Computed values

r2SCANh gives FrInSe2 (space group No. 15) a total magnetic moment per atom of 0.00 μ_B/atom. r2SCAN+rVV10 predicts that MnCuP (space group No. 129) has a total magnetic moment per atom of 0.00 μ_B/atom. r²SCAN gives rock salt EuTe (space group No. 225) a total magnetic moment per atom of 3.50 μ_B/atom. HSE06 gives cubic perovskite PbHfO3 a total magnetic moment per atom of 0.00 μ_B/atom.